Calculated properties

r²SCANh gives ordered PbHf$_{0.5}$Ti$_{0.5}$O$_{3}$ (space group P4mm) (under biaxial strain of +1.5% in the (100) plane) a calculated E$_{g}$ (direct) of 4.023 eV. PBEsol predicts that Ba$_{2}$TiVS$_{6}$ (space group P$\bar{3}$m1) (under biaxial strain of +2.25% in the (0001) plane) (remark: doubtful) has an average DOS within approximately ±0.2 eV of the Fermi level of 0.349 states/eV per atom and a strain-induced change in total energy of 6.977 meV atom⁻¹.